monoclinic InGa2P3 (Cc, monoclinic) by DFT-r2SCAN -> bulk modulus 80 GPa
pyrite-type PtN2, vanadium-for-Pt substitution by the study of a defect (r²SCAN, against HSE06's band edges) -> E_form (mid-gap Fermi level, growth conditions favoring the defect) 0.86 eV
Ti2Si (I4/mcm), (312) surface by DFT-r2SCAN -> surface energy per unit area 2.35 J/m^2
Rb2LiVO4 (Cmc21), (010) surface by DFT-r2SCAN -> surface energy per unit area 0.21 J/m^2
rhombohedral Bi2SbSe (R-3m, rhombohedral) by r²SCAN+rVV10 -> cell volume per atom 29.6 Å³ per atom
tetragonal LaIr2B2C (I4/mmm, tetragonal) by DFT-PBEsol -> theoretical band gap E_g 0.00 eV
hexagonal Rh2BiSb (P-6m2, hexagonal) by DFT-PBEsol -> E_form -0.32 eV atom⁻¹
monoclinic LiGeSbTe3 (Cm, monoclinic) by r²SCAN+rVV10 -> magnetic moment 0.00 Bohr magnetons per atom
tetragonal Cu7AuP8N16 (I-4, tetragonal) by B3LYP -> magnetic moment 0.00 Bohr magnetons per atom
tetragonal Zn2SiO4 (I-42d, tetragonal), B-for-Si substitution (B_Si) by r²SCAN, against HSE06's band edges -> defect acceptor level above the valence band edge 1.89 eV, ionisation energy of the defect's deepest level with respect to the closer band edge 1.89 eV
trigonal TiTeSe (P3m1, trigonal) by DFT-PBEsol -> electron-phonon-coupling-weighted log-average phonon energy 15.4 meV, clean-limit London penetration depth 78 nm, ξ_0 (clean limit) 2776 nm, twice the first moment of the Eliashberg function α²F(ω) 132 meV²
(100)-oriented monoclinic PbTi3O7 surface (P2_1/m, monoclinic) by r²SCAN+rVV10 -> surface energy per unit area 0.86 J/m^2
CaGa2As2 (R-3m) by DFT-r2SCAN -> magnetic moment 0.00 Bohr magnetons per atom
orthorhombic TiTe5 (Cmcm, orthorhombic) by r²SCAN+D4 -> cell volume per atom 32.3 Å³ per atom
tetragonal Sc2InSn3 (I4_1/amd, tetragonal) by DFT-r2SCAN -> bulk modulus 70 GPa
(211)-oriented cubic Cd2Sb2O7 surface (Fd-3m, cubic) by DFT-r2SCAN (remark: may be polar) -> surface energy per unit area 1.75 J/m^2
tetragonal MgHgSi2P4 (I-4, tetragonal) by DFT-HSE06 -> E_form -0.33 eV atom⁻¹
NaP (P212121) by r²SCAN+rVV10 -> magnetic moment 0.00 Bohr magnetons per atom
tetragonal BaTiN2 (P4/nmm, tetragonal) by DFT-HSE06 -> theoretical direct gap E_g^dir 1.99 eV, theoretical band gap including spin-orbit coupling 1.73 eV
orthorhombic Nd2InTe (Cmcm, orthorhombic) by DFT-r2SCAN -> cell volume per atom 31.6 Å³ per atom
orthorhombic Ca3GeBr2 (Immm, orthorhombic) by DFT-HSE06 -> cell volume per atom 29.8 Å³ per atom
orthorhombic Rb2LiPO4 (Cmc2_1, orthorhombic), gap: HSE06, wavelength: 589, thickness: 500 by r²SCAN+rVV10 with independent particles and HSE06's gap, at 589 nm -> real part of the refractive index at 589 nm (provided the direct gap exceeds the photon energy) 1.59, birefringence at 589 nm (if below the direct band gap) 0.008
(110)-oriented cubic Ti6PtSb surface (Pm-3, cubic) by DFT-PBEsol -> vacuum work function 3.38 eV
monoclinic Sr2BeO3 (C2/c, monoclinic) by DFT-HSE06 -> theoretical band gap E_g 5.28 eV
tetragonal MgMnGe (P4/nmm, tetragonal) by DFT-r2SCAN -> shear modulus 45 GPa, Young's modulus E 111 GPa
tetragonal Ba3SiO5 (I4/mcm, tetragonal) by DFT-HSE06 -> theoretical band gap E_g 5.01 eV
monoclinic ScZr4N5 (C2/m, monoclinic) by DFT-r2SCAN -> shear modulus 163 GPa, Young's modulus E 403 GPa
La4Au2O (Cmce) by DFT-r2SCAN -> bulk modulus 68 GPa
(10-14)-oriented rhombohedral CrBO3 surface (R-3c, rhombohedral) by RPBE -> RPBE E_ads(N2, molecular) -0.12 eV
(301)-oriented tetragonal Li2SrSnTe4 surface (I-42m, tetragonal) by r²SCAN+rVV10 (remark: perhaps lowered by a distortion) -> surface energy per unit area 0.49 J/m^2
(40-3)-oriented monoclinic Mg2In2Te5 surface (C2, monoclinic) by DFT-r2SCAN -> surface energy per unit area 0.34 J/m^2
orthorhombic Pb2SnO4 (Pbam, orthorhombic) by DFT-r2SCAN -> cell volume per atom 17.6 Å³ per atom